β-Ga2O3, iron in an interstitial position (Fe_i), charge state +1, 3 unpaired electrons, free-carrier scattering neglected, defect concentration 1 × 10²⁰ cm⁻³, directionally averaged | PBEsol (partly with r2SCAN force constants) + T-matrix and Boltzmann transport (remark: the same calculation in r2SCAN missed its lab check on dopants that give free carriers; the defect's scattering is probably a little low; leaves out scattering by the defect's spin or reorientation; rough, as an atom is too loosely held to be harmonic) | lattice thermal conductivity at 300 K with defect scattering from force-constant changes only (defect mass neglected): 12.8 W/(m K)
TiSi2 [Cmcm], random substitution of silicon by titanium, Si-site fraction 5%, overall site fraction 3.0/100 | PBEsol | theoretical density: 4.17 g/cm^3 | ΔV/V0 vs. the defect-free crystal with equal site count (uncertainty ≥ 0.5 percentage points): 0.8 %
β-Si3N4 [P63/m], Ge on Si's site next to interstitial O, charge -1, spin 1/2, about C1 symmetry, nucleus: Si with 4 N at 1.72 to 1.75 Å, 2.98 Å from the atom with the most spin | DD-PBE0 on HSE06 geometries (remark: this charge is never the stable one) | atomic spin population (Voronoi partitioning): 0.000 electrons
single H atom inserted into amorphous Ta2N, mean over sampled cells, zero-point vibrations neglected | PBEsol on rescaled r2SCAN geometries (remark: not checked against measurements; for H in metallic glasses such barriers are mostly above the measured ones; a learned potential made the glass) | activation energy for permeation per atom relative to H2 gas: 0.09 eV | activation energy for diffusion Qd: 0.79 eV
electron-attachment-induced cleavage of vapor-phase MoH2F3 into neutral MoHF3 and the atomic hydrogen anion | ωB97M-V//ωB97X-D3(BJ) (remark: not checked against measurements) | Eth (thermochemical, 0 K): 0.96 eV
a shorted capacitor of tetragonal (P4mm) KNbO3 (001) between NiO2-ended LaNiO3(001) electrodes, 17 cation planes thick, ending in KO, cubic perovskite LaNiO3 strained to fit the film, abrupt single-domain model, planes counted from the interface that the polarization points away from | r2SCAN+rVV10 (remark: not checked against measurements) | plane-resolved DOS at E = EF in cation plane no. 1: 0.013 per eV per cation | plane-resolved DOS at E = EF in cation plane no. 2: 0.014 per eV per cation | plane-resolved DOS at E = EF in cation plane no. 3: 0.0081 per eV per cation | plane-resolved DOS at E = EF in cation plane no. 4: 0.0028 per eV per cation | plane-resolved DOS at E = EF in cation plane no. 5: 0.0037 per eV per cation | plane-resolved DOS at E = EF in cation plane no. 6: 0.00083 per eV per cation
InGaZnO4 (amorphous, low density, 5.53 g/cm³), O atom (bonded to 2 Ga and 1 Zn; 2.80 Å from the defect) at an O vacancy holding one H (charge -1; as H on metal; the missing O was bonded to 3 In and 1 Ga; nearest metals Ga at 2.0 Å, In at 2.2 Å, In at 2.3 Å, In at 2.7 Å and In at 3.0 Å) | LAK on r2SCAN geometries (remark: such values missed their lab check; a learned potential made the glass; metals trap two of the electrons, and in HSE06 such forms are almost never as stable as charge +1) | ¹⁷O NMR quadrupolar coupling parameter C_Q: 4.55 MHz
gaseous RuMe2, name: dimethylruthenium | PBE0-D3(BJ)//ωB97X-D3(BJ) (remark: not checked against measurements; a ground state's spin is unsure) | electron affinity (adiabatic): 0.81 eV | vertical detachment energy (VDE) of the anion: 1.51 eV
hydroxylated m-HfO2(-111) with terminal and bridging OH coverages of 2.3 and 2.3 nm⁻², F atom (in C2F3O2; bonded to C; one of 3 alike) of reacted CF3COOH (split into C2F3O2 (on Hf) and H (on O)), coverage 0.76 × 10¹⁴ cm⁻² | r2SCAN+rVV10 (remark: other products may be lower) | bond length d(F-C): 1.33 Å | Δz above the uppermost heavy atom of the adsorbate-free surface: 2.9 Å
an isolated pair of neutral Ru and Pd atoms, lowest electronic state found, spin-unrestricted | scalar-relativistic LDA (remark: unlike r2SCAN's) | excess of α over β electrons at an interatomic distance of 1.8 Å: 2
4H-SiC, arsenic-vacancy pair (As_Si–V_C), 4H polytype, charge 0, spin 1/2, on the hexagonal site of Si and the quasi-cubic site of C, about Cs symmetry, nucleus: Si with 4 C at 1.88 to 1.89 Å, 3.05 Å from the atom with the most spin | r2SCAN on HSE06 geometries (remark: the isotropic part lacks core polarization) | ²⁹Si a_iso: -27.5 MHz | silicon-29 dipolar hyperfine coupling constant (A∥ − A_iso)/2: -2.96 MHz
conversion of Al(iPr2AMD)(C2H5)2* to Al(C2H5)2* and iPr2AMD* on NiAl(110) with both Al and Ni in the terminating layer, iPr-amd: N,N'-diisopropylacetamidinate | RPBE//rev-vdW-DF2 (remark: a much lower path may exist; DFT didn't follow the whole path) | transition-state energy referenced to the vapour-phase reactant: 2.70 eV
product complex of the gas-phase protolysis Al(N(CH3)2)3 + HI → Al(N(CH3)2)2I + HN(CH3)2, S = 0 | PBE0-D3(BJ)//ωB97X-D3(BJ) (remark: not checked against measurements) | enthalpy change from the free reactants at 298 K: -201.9 kJ mol⁻¹
the gas-phase reaction CH2CHOH → CH2CO + H2 | optB88-vdW//PBE0-D3(BJ) (remark: the same calculation in ωB97M-V missed its lab check on main-group barriers) | ΔH‡ at 298 K for one step: 318.6 kJ mol⁻¹
[Co(C2F3O2)(H2O)5]+ in aqueous media, octahedral, quartet, ligand bound by 1 carboxyl O; ligand, in any protonation state: trifluoroacetate | B3LYP-D4/C-PCM with 12 explicit outer waters | ⟨r(Co–O_carboxyl)⟩: 2.130 Å | d_avg(Co–OH₂): 2.142 Å | no. of H-bonds donated to outer H₂O: 9 | H-bond count with outer waters (solute as acceptor): 6
antipolar Pbca phase of Hf0.5Zr0.5O2 with 3.12% Ce substitution on the cation sublattice, fully relaxed Zr16Hf15CeO64 supercell, one special quasi-random structure | LDA | shortest lattice parameter of the pseudocubic cell: 4.984 Å | intermediate pseudocubic lattice parameter: 5.030 Å | largest of the three pseudocubic cell lengths: 5.202 Å